First-principles data

- Zr6GeSb2 in No. 189, P-62m ordering, 42% unlike pairs: DFT-LDA DOS near EF (about ±0.4 eV) 0.635 states/eV per atom